DFT results

## Sr2Rh4NiBi3 [P-4m2]
GGA-PBEsol results
magnetic moment: 0.06 μB/atom

## RbMnC3N3 [Fm-3m, no. 225], fixed CsMnC3N3 cell
MN15-L results
magnetic moment: 0.12 μB/atom

## FeIn5 [I4/mcm]
GGA-PBEsol results
magnetic moment: 0.29 μB/atom

## CuMoFe2Pt4 [P4/mmm, no. 123], -0.75% biaxial strain parallel to (001)
vdW-DF-cx results
magnetic moment: 0.82 μB/atom

## tetragonal GdNbO4
v2-sregTM results
magnetic moment: 1.17 μB/atom

## Ti3Co4Al [P4/mmm, no. 123]
r²SCAN results
magnetic moment: 0.37 μB/atom

## CoCu2Al3 [P4/mmm, no. 123]
GGA-PBEsol results
magnetic moment: 0.07 μB/atom

## Co3PdNi4 [C2/m, no. 12], at 10 GPa
GGA-PBEsol results
magnetic moment: 0.98 μB/atom

## CsNa2Mn2F7 [I4/mmm, no. 139]
PBE+U results
magnetic moment: 0.00 μB/atom

## CsAuMnTe2 [Cmme, no. 67], magnetic moments in a 120° spiral
GGA-PBEsol results
magnetic moment: 0.00 μB/atom

## MnZnSc4Se8 [F-43m, no. 216]
r²SCAN results
magnetic moment: 0.36 μB/atom

## Fe2TeS6 [P4_2/mnm, no. 136], at 15 GPa
AM05 results
magnetic moment: 0.28 μB/atom